DFT results

Formula; Symmetry; System; Method; Remark; Result
CoPtNiSi3(11-20) surface; R3m; 7.4-Å-thick slab; rMS-RPBEl; doubtful: the cells may differ in a second way, such as a distortion that only some of them made, so their differences needn't come from the stated change; density of states within about 0.2 eV of the Fermi level 0.518 states/eV per atom
TaWSi4(1 1 0) surface; P4/mmm; 11.4-Å-thick slab; SOGGA; -; density of states within about 0.2 eV of the Fermi level 0.553 states/eV per atom
RhPt2Ni2Al5; P4/mmm; (110) surface, 4.2 Å film; SOGGA; -; density of states within about 0.2 eV of the Fermi level 0.601 states/eV per atom
Sc2Ni2Zn; -; (010) film, about 8 Å thick (on the ordered crystal's own axes), with Ir for the outermost Ni; r2SCAN; -; density of states within about 0.2 eV of the Fermi level 0.607 states/eV per atom
V2ZnN; P63/mmc; (10-10) surface, 12.4 Å film; AM05; -; density of states within about 0.2 eV of the Fermi level 0.633 states/eV per atom
SrInP; -; slab cut parallel to the (100) plane, film thickness ~7 Å, plane indexed on the ordered lattice; BEEF-vdW; doubtful; density of states within about 0.2 eV of the Fermi level 0.415 states/eV per atom
Ti2Co2NiSi4(11-20) surface; P-3m1; 3.8-Å-thick slab; HISS; -; density of states within about 0.2 eV of the Fermi level 0.330 states/eV per atom
ScPtAgZn; F-43m; (110) surface, 9.0 Å film; r2SCAN; doubtful; density of states within about 0.2 eV of the Fermi level 0.446 states/eV per atom
Nb4AlC2As; P-6m2; -; HSE12s; -; density of states within about 0.2 eV of the Fermi level 0.318 states/eV per atom
Ti3MoRh; Cmcm; -; r2SCAN; -; density of states within about 0.2 eV of the Fermi level 0.951 states/eV per atom
HfTi2Se(0 1 0) surface; Cmcm; 14.6-Å-thick slab; rev-vdW-DF2; -; density of states within about 0.2 eV of the Fermi level 1.014 states/eV per atom
ZrAuIn(10-10) surface; P-62m; 12.4-Å-thick slab; r2SCAN; -; density of states within about 0.2 eV of the Fermi level 0.727 states/eV per atom
HgSn3SbAs(1 0 0) surface; P2_1/m; 8.7-Å-thick slab; BEEF-vdW; -; density of states within about 0.2 eV of the Fermi level 0.367 states/eV per atom
Mg3Y3AuCu2; P-62m; (10-10) surface, 19.2 Å film; LDA; -; density of states within about 0.2 eV of the Fermi level 0.925 states/eV per atom
YPdGe2(1 1 0) surface; P2_1/m; 8.6-Å-thick slab; HSE06; -; density of states within about 0.2 eV of the Fermi level 0.326 states/eV per atom
Mn2Ni4Zn3(1 1 0) surface; C2/m; 9.9-Å-thick slab; PBEsol; -; "density of states within about 0.2 eV of the Fermi level 0.579 states/eV per atom; spin polarisation near the Fermi level -12.88 %; largest spin moment on one atom 3.758 μB"
Ir2Ni5Ga(1 1 0) surface; Fmmm; 6.3-Å-thick slab; HSE12s; -; "density of states within about 0.2 eV of the Fermi level 0.298 states/eV per atom; spin polarisation near the Fermi level 10.43 %; largest spin moment on one atom 1.336 μB"
Mg4CuO5(1 1 0) surface; I4/mmm; 8.4-Å-thick slab; PBEsol; -; "density of states within about 0.2 eV of the Fermi level 0.211 states/eV per atom; spin polarisation near the Fermi level -40.61 %; largest spin moment on one atom 0.619 μB"
chromium monoboride; -; slab cut parallel to the (100) plane, thickness ~9 Å, W replacing the outermost Cr atoms; TM; -; density of states within about 0.2 eV of the Fermi level 0.571 states/eV per atom
Mg6Ir2Ag(11-20) surface; P-3m1; 6.8-Å-thick slab; HISS; -; density of states within about 0.2 eV of the Fermi level 0.389 states/eV per atom
Zr3Ti2Ag; P4/mmm; (101) surface, 11.9 Å film; r2SCAN+SOC; -; density of states within about 0.2 eV of the Fermi level 1.015 states/eV per atom
TiW2(0 0 1) surface; I4/mmm; 14.2-Å-thick slab; PBEsol; -; density of states within about 0.2 eV of the Fermi level 1.254 states/eV per atom
Ti2MoGe6(0 0 1) surface; C222; 20.1-Å-thick slab; HSE06; -; density of states within about 0.2 eV of the Fermi level 0.462 states/eV per atom
Sr2Ag2In; C2/c; (010) surface, 12.2 Å film; HSE12s; -; density of states within about 0.2 eV of the Fermi level 0.645 states/eV per atom
TiCu2Ga; Fm-3m; (110) surface, 6.3 Å film; LDA; -; density of states within about 0.2 eV of the Fermi level 0.764 states/eV per atom
Ti2Ru(1 0 0) surface; I4/mmm; 4.6-Å-thick slab; r2SCAN; -; density of states within about 0.2 eV of the Fermi level 1.318 states/eV per atom
AgCu4; I4/mmm; (110) surface, 7.5 Å film; r2SCAN; doubtful; density of states within about 0.2 eV of the Fermi level 0.330 states/eV per atom
HfZrCuSi4; -; slab cut parallel to the (001) plane, thickness t ≈ 7 Å (ordered-cell indices), Zn substitution at the outermost Cu sites; HSE06; -; density of states within about 0.2 eV of the Fermi level 0.333 states/eV per atom
Rh2Ge; -; (100) film, about 11 Å thick, with Au for the outermost Rh; r2SCAN; -; density of states within about 0.2 eV of the Fermi level 0.707 states/eV per atom
CaRu4Sn6(0 0 1) surface; I-42m; 4.9-Å-thick slab; PBEsol; doubtful; density of states within about 0.2 eV of the Fermi level 1.312 states/eV per atom
MoIrAl; -; slab cut parallel to the (001) plane, thickness ≈ 11 Å, indexed as {10-10} in the underlying hexagonal cell, Cu substituted for the outermost Al; PBEsol; -; density of states within about 0.2 eV of the Fermi level 0.867 states/eV per atom
ordered Ga0.5Al0.5As(11-20) surface; P-3m1; 7.5-Å-thick slab; r2SCAN; -; density of states within about 0.2 eV of the Fermi level 0.365 states/eV per atom